First-principles data

Formula  Case  Functional  Remark  Result
one S atom on free-standing graphene with a four-atom hole (one C and its three neighbours)  at the penetration transition state  r2SCAN+rVV10  bonds of the sheet break open  harmonic wavenumber ν̃ of the highest-frequency guest mode (rigid membrane) 633 cm^-1; wavenumber of the guest's 2nd highest vibration in the harmonic approximation (sheet immobilised) 521 cm^-1
one Cl atom on free-standing pristine monolayer 1H-WSe2  at the transition state for passing through  r2SCAN+rVV10  bonds of the sheet break open; new bonds form within the sheet; within the noise  harmonic wavenumber ν̃ of the 3rd highest guest mode (rigid sheet) 67 cm^-1
one O atom on free-standing monolayer 1H-WSe2 with one Se vacancy in the upper face  at the transition state for passing through  r2SCAN+rVV10  the highest hop lies on one face, not in the crossing  harmonic wavenumber ν̃ of the highest-frequency guest mode (rigid membrane) 679 cm^-1; harmonic vibrational frequency of the guest, 3rd highest, sheet atoms fixed, negative = imaginary -134 cm^-1
one O2 molecule on suspended graphene containing a double vacancy whose 4 edge atoms are replaced by N  at the penetration transition state  r2SCAN+rVV10  the gas bonds to the opening on its way, and may stay there; the molecule splits and forms again on the way; the molecule can also react with the sheet; within the noise  ν_harm of the permeant's 5th highest vibration with the membrane immobilised 88 cm^-1
one Br atom on free-standing graphene with a divacancy whose 4 rim atoms are replaced by N and O in turn  in the landing configuration  r2SCAN+rVV10  -  harmonic wavenumber ν̃ of the highest-frequency guest mode (rigid membrane) 108 cm^-1